DFT results

compound	space group	method	result
Ga1 O1 P1 S3	No. 1	GW (G0W0@HSE06)	calculated VBM–CBM gap 5.2 eV
Cs2 P1 Sb1 Sn2	No. 156	MS2	formation energy per atom -0.3 eV atom⁻¹